Simulation summary

Task: estimate the rev-vdW-DF2 result for H₂O on Ru(101̄5) with 2.4 Me-amd nm⁻² preadsorbed (1.69 nm² cell, Me-amd: N,N'-dimethylacetamidinate) (remark: this method missed its lab check on clean surfaces; the clean surface's cell may differ in width).
Answer: change in adsorption energy relative to the clean surface (positive = weaker binding) 0.20 eV